Calculated properties

LDA+U run on lead hafnium titanium oxide Pb₃Hf₂TiO₉ (space group Pm) finished: electron effective mass = 1.52 electron masses
PBE run on In2ClBr, sheet, +2% biaxial strain in its plane finished: electron effective mass = 0.34 electron masses
LDA run on CuHgSBr (space group Pmma), +3% biaxial strain in the (100) plane, other dimensions held finished: electron effective mass = 0.28 electron masses
PBEsol run on ordered Hf₀.₅Ti₀.₅O₂ (space group C2/m) finished: electron effective mass = 2.10 electron masses
PBEsol run on ordered YSc₀.₅In₀.₅N₂ (space group C2/m) finished: electron effective mass = 0.37 electron masses
PBEsol run on sodium barium lutetium selenide Na₃BaLuSe₄ (space group P4̄3m), +0.5% uniaxial strain along [001] finished: electron effective mass = 0.30 electron masses
PBEsol+D3(BJ) run on ordered Ga₀.₅Al₀.₅As₀.₂₅P₀.₇₅ (space group Fmm2), +2% uniaxial strain along [010], other dimensions held finished: electron effective mass = 0.18 electron masses
LDA run on cubic barium titanate, +2% uniaxial strain along [001], other dimensions held (remark: doubtful: the differences between the cells may be largely numerical noise or rounding) finished: electron effective mass = 0.55 electron masses; vs measured: BaTiO3 (P4mm): electron mass 6.5 m_e (n-type)
LDA run on magnesium lead zinc telluride Mg₂PbZnTe₄ (space group R3m) finished: electron effective mass = 0.51 electron masses
PBE run on Li₄Nb₃Mn₃Te₂O₁₆ (space group Cm), +1.2% uniaxial strain along [010] (remark: not the ground state) finished: electron effective mass = 2.12 electron masses
PBE run on ordered Hf₀.₂₅Zr₀.₇₅O₂ (space group Amm2) finished: electron effective mass = 0.86 electron masses
PBE run on MoW3S2Se6, sheet finished: electron effective mass = 0.51 electron masses
PBEsol run on rubidium selenide Rb₂Se₃ (space group Cmc2₁), -0.75% uniaxial strain along [010] finished: electron effective mass = 0.50 electron masses
PBEsol run on wurtzite aluminum antimonide (space group P6₃mc) finished: electron effective mass = 0.15 electron masses; vs measured: AlSb (F-43m): electron mass 0.3 m_e (optical)
PBEsol run on cesium nickel oxide Cs₂NiO₂ (space group I4/mmm), -1.6% biaxial strain in the (001) plane finished: electron effective mass = 3.70 electron masses
PBEsol run on ordered InGa₀.₅Al₀.₅O₃ (space group R3), +1.5% biaxial strain in the (11-20) plane, other dimensions held finished: electron effective mass = 0.21 electron masses